An In atom (with a share of the trapped electrons; neighbours O at 2.21, 2.21, 2.24 and 2.29 Å; nearest metal In at 3.14 Å; 1.76 Å from the defect) at an O vacancy (charge 0; the missing O was bonded to 3 In; nearest metals In at 1.8 Å, In at 1.9 Å, In at 2.3 Å, Ga at 3.2 Å and Zn at 3.6 Å) in InGaZnO4 (amorphous, low density, 4.75 g/cm³) was studied in r2SCAN (remark: a learned potential made the glass), where its s-electron gain inside the atomic sphere vs. the same atom with no defect equals 0.11.